Calculated properties

We ran HSE06 on r²SCAN geometries on an O atom (bonded to 2 Ga and 1 Zn at 1.81 to 1.95 Å) in reduced-density amorphous InGaZnO4 (ρ = 5.24 g cm⁻³) (quenched, defect-free, sample ID 1) (remark: such values missed their lab check; a learned potential made the glass) and found that its ¹⁷O quadrupole coupling C_Q (eQV_zz/h) is 5.37 MHz.